1. volume diffusion of zinc in copper: DFT-PBEsol (remark: the same calculation in r2SCAN missed its lab check) E<sub>m</sub>(Zn_Cu–V_Cu) 0.83 eV